Simulation summary

compound	symmetry	functional	volume [Å³/atom]
Ca23ZnSb8(BO3)8	P3	r2SCANh	18.3
Mg5Zn2AlSbTe7	Pmm2	r2SCAN+rVV10	31.5
YFe4P12	Im-3	r2SCAN meta-GGA	13.7
MgO4SiZn	#62	r2SCAN meta-GGA	10.5
CuNi2Zn	#123	r2SCAN meta-GGA	11.2
Si2SmTc2	#139	r2SCAN meta-GGA	17.5
CuLiO2	#12	r2SCAN+U+rVV10	9.5
HoHfPt6	P4/mmm	r2SCAN meta-GGA	16.5